Calculations on Ta2CrC2 (R-3m, No. 166) (FM ordering) with PBEsol yield a net spin moment of 0.27 μB/atom.

With PBE+U, we obtain for Ir3NiO6 (Cmmm, No. 65) a net spin moment of 0.18 μB/atom.

With HSEsol, we obtain for NdOI (P4/nmm, No. 129) (8 GPa) a net spin moment of 1.00 μB/atom.

With r²SCAN, we obtain for MgMnB3O7 (Cmme, No. 67) a net spin moment of 0.33 μB/atom.